First-principles data

MgAg5Zn2 in I4/mcm, neutral Zn vacancy, 32-atom cell, from the pure elements by BLYP (remark: doubtful: it includes the strain energy of another functional's geometry) -> formation energy -0.41 eV
FeCr2Se4 in C2/m by r²SCAN -> highest spin moment of any atom 3.462 μ_B [lab value: ordered moment = 3.4 μB (monoclinic, for Fe, neutron diffraction)]
triclinic Ti3Se5 (titanium selenide) in P-1, triclinic, I dopant on a Se site (site 3 of 5), 1 of 20 replaced by r2SCAN+SOC -> electronic DOS in a window of about ±0.4 eV centered on the Fermi energy 0.631 states/eV per atom
cubic intermetallic Ti4FeRu3Al8 in P-43m, cubic by SCAN -> CBM effective mass 0.46 m0